With GGA-PBEsol, we obtain for anatase-type SnO₂ (space group I4₁/amd, #141) an a-axis lattice constant of 4.020 Å and a unit-cell edge length c of 10.28 Å.